{"formula": "Bi2Na", "sg": "Fd-3m", "case": "K dopant on a Na site (K(Na)), 25% K doping", "xc": "r²SCAN", "remark": "doubtful: a reported test of magnetic order or of stability may not show what is said of it", "mean distance from the doped site to its 16 nearest neighbours [Å]": 4.007, "change in volume per atom [%]": 0.835}
{"formula": "Pb8SSe7", "sg": "Pmmm", "case": "neutral Pb vacancy (site 4 of 4), 32-atom cell", "xc": "LC-ωPBE", "remark": "doubtful", "calculated gap between filled and empty levels [eV]": 4.350}
{"formula": "osmium ditelluride (OsTe2)", "sg": "Pnnm", "case": "(100) slab, 15.8 Å thin film", "xc": "HSE", "calculated band gap [eV]": 0.0}
{"formula": "WAu5Pd2", "sg": "Fmmm", "xc": "r²SCAN", "density of states within about 0.4 eV of the Fermi level [states/eV per atom]": 0.622}
{"formula": "CdCu2GeSe3S", "sg": "Cm", "xc": "GGA-PBEsol", "formation energy [eV/atom]": -0.3}
{"formula": "gamma titanium aluminide", "case": "Ba dopant on a Ti site (Ba(Ti)), 1 out of 16", "xc": "OFR2", "density of states within about 0.4 eV of the Fermi level [states/eV per atom]": 0.864}
{"formula": "(100)-oriented Bi2Sr4O surface", "sg": "I4mm", "case": "9.9 Å thin film", "xc": "MACE-MPA-0 (machine-learned potential)", "remark": "doubtful", "surface energy [J/m2]": 0.6}
{"formula": "Nb3ZrN4", "sg": "P-6m2", "case": "neutral N vacancy (V(N)) (next to 6 Nb), 32 atoms per supercell, pure elements as reference", "xc": "r²SCAN", "formation energy [eV]": 3.3}
{"formula": "YGa5Al", "sg": "P4/mmm", "xc": "PET-OMAD-S (machine-learned potential)", "formation energy [eV/atom]": -0.3}
{"formula": "Sc4Pt3Sn", "sg": "Pmm2", "xc": "GGA-PBEsol", "calculated band gap [eV]": 0.0}
{"formula": "trigonal barium disilicide", "case": "Ta dopant on a Ba site (Ta(Ba)), 16.7% Ta doping", "xc": "r²SCAN", "density of states within about 0.4 eV of the Fermi level [states/eV per atom]": 0.434}
{"formula": "CuMg4O5", "sg": "I4/m", "xc": "HSE", "net magnetic moment [μB/atom]": 0.1}
{"formula": "strontium yttrium oxide (SrY2O4)", "sg": "Cmcm", "xc": "GGA-PBEsol", "bulk modulus [GPa]": 127}
{"formula": "PtSrBa", "sg": "F-43m", "case": "Al dopant on a Pt site (Al(Pt)), 1 out of 8", "xc": "HSE12", "remark": "doubtful", "calculated widest gap near the Fermi level [eV]": 0.213, "calculated gap between filled and empty levels [eV]": 0.213, "net spin moment of the cell [μB]": 1, "largest spin moment on one atom [μB]": 0.059}
{"formula": "Tl5F3Br2", "sg": "C2/m", "case": "(010) surface, 8.6 Å film", "xc": "r²SCAN", "ionization energy [eV]": 5.7}
{"formula": "Nb3CN2", "sg": "P-62m", "xc": "GGA-PBEsol", "calculated band gap [eV]": 0.0}